Computed values

compound	space group	system	method	result	measured
Hf4ZrS10	-	sheet, +3% uniaxial strain in its plane, at right angles to a shortest lattice vector	DFT (LDA)	lattice parameter along the a axis 3.557 Å; lattice parameter b 31.85 Å; mean nearest-neighbour (NN) spacing 2.516 Å; vertical distance between the top and bottom atoms 2.847 Å; shortest Zr nearest-neighbour distance 2.527 Å; longest Zr–neighbour distance in the first coordination sphere 2.559 Å	-
tetragonal Rb3TiF7	#127	-	DFT-PBE	lattice parameter along the a axis 8.297 Å; c 6.044 Å; crystal density 3.490 g cm⁻³; mean nearest-neighbour (NN) spacing 2.265 Å; shortest Rb nearest-neighbour distance 2.827 Å; longest Rb–neighbour distance in the first coordination sphere 3.113 Å	a = 8.202, c = 5.979 Å (K3SiF7 type); Rb3TiF7 (phase not stated): density = 3.63 g/cm³
wurtzite GaN	P63mc	-	DFT-PBEsol	lattice parameter along the a axis 3.183 Å; c 5.185 Å; crystal density 6.114 g cm⁻³; mean nearest-neighbour (NN) spacing 1.946 Å	a = 3.189, c = 5.186 Å (wurtzite, single crystal, 5e+19 carriers per cm³, 298 K, high-pressure grown platelets), density = 6.085 g/cm³ (wurtzite)
trigonal W2ZrS6	#156	-1% biaxial strain in the (0001) plane	PBE+D3(BJ)	lattice parameter along the a axis 3.238 Å; c 17.99 Å; crystal density 6.620 g cm⁻³; mean nearest-neighbour (NN) spacing 2.450 Å; shortest W nearest-neighbour distance 2.422 Å; longest W–neighbour distance in the first coordination sphere 2.425 Å	-
trigonal W2S3Se	#156	at 1.5 GPa	r²SCAN+D3(BJ)	lattice parameter along the a axis 3.187 Å; c 12.31 Å; crystal density 8.324 g cm⁻³; mean nearest-neighbour (NN) spacing 2.422 Å	-
hexagonal diplatinum silicide	#189	-	DFT-PBEsol	lattice parameter along the a axis 6.491 Å; c 3.544 Å; crystal density 16.11 g cm⁻³; mean nearest-neighbour (NN) spacing 2.420 Å	a = 6.44, c = 3.573 Å (Fe2P type), density = 16.271 g/cm³ (β, Fe2P type, X-ray density)
cubic La4CoCd	#216	-	DFT-PBE	lattice parameter along the a axis 14.12 Å	-
orthorhombic TaTiCo6Al4	#25	-	DFT-PBE	lattice parameter along the a axis 2.948 Å; lattice parameter b 5.821 Å; c 8.739 Å; crystal density 7.645 g cm⁻³; mean nearest-neighbour (NN) spacing 2.521 Å; shortest Ta nearest-neighbour distance 2.533 Å	-